DFT results

Task: estimate the r2SCAN molecular dynamics result for the silicon recoil atom in Si2N2O (sinoite structure, c < b < a, PKA bonded to 3 N and 1 O, 200-atom cell, 0 K, recoil along [-0.32 1 -0.84], 36° from the nearest bond direction, impact parameter 1.0 Å to the O atom 3.6 Å ahead, single trajectory at E_PKA = 97.2 eV).
Answer: residual N vacancy count 1, residual O vacancy count 0.00, residual Si vacancy count 0.00, number of displaced atoms remaining (interstitial, off-site or antisite) 2, like-atom replacement count 2 and final PKA displacement 2.9 Å